Calculations on carbon dioxide (#181) with PBE yield a computed bandgap energy of 6.16 eV.

Calculations on cubic zirconia (#225) (P = 5 GPa) with PBE yield a m_e* of 0.80 m₀.